First-principles data

compound & symmetry & case & method & remark & surface formation energy [J/m²] \\
\hline
monoclinic PtSrBaO$_3$ & C2/m & (100) slab, film 6.5 angstroms in thickness & HSE & - & 0.55 \\
tetragonal W$_5$Ta$_4$Ti & P4/mmm & (110) slab, film 6.8 angstroms in thickness & PET-OMAD-S (machine-learned potential) & - & 2.96 \\
tetragonal Pd$_5$Hf$_3$ & P4/mmm & (110) slab, film 9.6 angstroms in thickness & r²SCAN & - & 1.66 \\
orthorhombic MoTa$_3$Si$_2$ & Fmm2 & (110) slab, film 8.7 angstroms in thickness & HSE & doubtful: it includes the strain energy of another functional's geometry & 2.62 \\
PtBiSe & P213 & (001) surface, 9.7 Å film & GGA-PBEsol & - & 0.55 \\
tetragonal ZnMgSr & P4/nmm & (101) slab, film 7.9 angstroms in thickness & r²SCAN & - & 0.75 \\
monoclinic HgCd$_2$Se$_2$Te & Cm & (010) slab, film 11.0 angstroms in thickness & r²SCAN+D3(BJ)-ATM & - & 0.35 \\
Sc5Au4In & P4/mmm & (101) surface, 9.9 Å film & GGA-PBEsol & - & 1.55 \\
trigonal Zn$_2$CaSrSi$_2$ & P$\bar{3}$m1 & (11$\bar{2}$0) slab, film 10.5 angstroms in thickness & LDA & doubtful: it includes the strain energy of another functional's geometry & 1.20 \\
monoclinic Ni$_6$PdCo$_3$ & P2$_1$/m & (010) slab, film 7.0 angstroms in thickness & AM05 & doubtful: it includes the strain energy of another functional's geometry & 2.87 \\
orthorhombic SnZr$_2$ & Pnma & (001) slab, film 4.6 angstroms in thickness & LDA & doubtful: it includes the strain energy of another functional's geometry & 1.92 \\
tetragonal AlGaBa & P4/nmm & (100) slab, film 4.4 angstroms in thickness & optB88-vdW & doubtful: it includes the strain energy of another functional's geometry & 0.71 \\
CsTl2NbTe4 & I-42m & (100) surface, 12.3 Å film & r²SCAN+SOC & doubtful: it includes the strain energy of another functional's geometry & 0.16 \\
trigonal BiIn$_3$Au$_3$Sb$_2$ & P3m1 & (11$\bar{2}$0) slab, film 6.9 angstroms in thickness & GGA-PBEsol & - & 0.50 \\
rhombohedral Pb$_3$Mg$_2$S$_3$Se$_2$ & R$\bar{3}$m & (11$\bar{2}$0) slab, film 8.0 angstroms in thickness & r²SCAN & - & 0.32 \\
rhombohedral BiY$_4$Mg$_3$ & R$\bar{3}$m & (10$\bar{1}$0) slab, film 7.7 angstroms in thickness & r²SCAN+SOC & doubtful: it includes the strain energy of another functional's geometry & 1.02 \\